When ordered Sc$_{0.5}$Al$_{0.5}$N in Pmc2$_1$, #26 is calculated with r2SCAN+rVV10, the shear modulus of elasticity is 53 GPa and the Young modulus is 142 GPa.